Relaxed structures from a DFT study of these cases:
- solid Ga(hfac)(Me)2; molecular crystal, hypothetical packing copied from the In analogue, an ordered model of a disordered crystal
- gaseous Ga(hfac)(Me)2; hypothetical packing copied from the In analogue, an ordered model of a disordered crystal

They can include metastable forms, forms that only their symmetry keeps from distorting, and reference structures, such as a clean host or a free molecule. Many lattices were held, and may come from another functional.

The crystal (GaC7H7O2F6), relaxed in rev-vdW-DF2 with the lattice free:
{"group": "C2/c", "cell": {"a": 28.152, "b": 10.907, "c": 19.903, "beta": 134.93}, "sites": [["C", "8f", 0.009, 0.2904, 0.6527], ["C", "8f", 0.0105, 0.3491, 0.3951], ["C", "8f", 0.0216, 0.2692, 0.948], ["C", "8f", 0.0472, 0.1524, 0.9876], ["C", "8f", 0.0855, 0.1274, 0.0833], ["C", "8f", 0.1065, 0.0418, 0.3657], ["C", "8f", 0.1177, 0.0007, 0.6217], ["C", "8f", 0.1331, 0.3947, 0.3717], ["C", "8f", 0.1456, 0.473, 0.1831], ["C", "8f", 0.1769, 0.0198, 0.4063], ["C", "8f", 0.1903, 0.0965, 0.893], ["C", "8f", 0.2137, 0.2792, 0.6089], ["C", "8f", 0.2457, 0.2496, 0.1125], ["C", "8f", 0.2483, 0.1223, 0.9137], ["F", "8f", 0.0331, 0.1858, 0.7048], ["F", "8f", 0.0392, 0.3364, 0.8536], ["F", "8f", 0.0602, 0.3722, 0.702], ["F", "8f", 0.0653, 0.0866, 0.2754], ["F", "8f", 0.0784, 0.0624, 0.8621], ["F", "8f", 0.0899, 0.0844, 0.5513], ["F", "8f", 0.1078, 0.1248, 0.4177], ["F", "8f", 0.1111, 0.0453, 0.6786], ["F", "8f", 0.1821, 0.2055, 0.0437], ["F", "8f", 0.1845, 0.0058, 0.1744], ["F", "8f", 0.2125, 0.3344, 0.8743], ["F", "8f", 0.239, 0.244, 0.8056], ["Ga", "8f", 0.066, 0.3752, 0.122], ["Ga", "8f", 0.1933, 0.3745, 0.5083], ["H", "8f", 0.0063, 0.312, 0.1702], ["H", "8f", 0.0376, 0.4355, 0.4136], ["H", "8f", 0.04, 0.0801, 0.9436], ["H", "8f", 0.0448, 0.2824, 0.4527], ["H", "8f", 0.0803, 0.3882, 0.3345], ["H", "8f", 0.1316, 0.4309, 0.66], ["H", "8f", 0.1416, 0.4849, 0.357], ["H", "8f", 0.1437, 0.3225, 0.3451], ["H", "8f", 0.1527, 0.1678, 0.8613], ["H", "8f", 0.1709, 0.4368, 0.1634], ["H", "8f", 0.173, 0.2861, 0.6052], ["H", "8f", 0.1808, 0.4702, 0.2608], ["H", "8f", 0.2207, 0.182, 0.6029], ["H", "8f", 0.2398, 0.1858, 0.3218], ["O", "8f", 0.0229, 0.3649, 0.9857], ["O", "8f", 0.1007, 0.1989, 0.1464], ["O", "8f", 0.203, 0.4483, 0.0515], ["O", "8f", 0.2143, 0.1141, 0.4442]]}
